- sodium cerium samarium sulfide Na$_{3}$Ce$_{2}$SmS$_{6}$ (space group #12): r2SCAN M$_{tot}$ (excl. Sm 4f) 2 μB per formula unit, magnetic polarization J without the 4f moments of samarium 0.079 T
- cerium samarium nitride CeSm$_{3}$N$_{4}$ (space group #65): r2SCAN M$_{tot}$ (excl. Sm 4f) 0.00 μB per formula unit
- Na3CeSm2S6 (space group C2/m): r2SCAN M$_{tot}$ (excl. Sm 4f) 1 μB per formula unit, magnetic polarization J without the 4f moments of samarium 0.040 T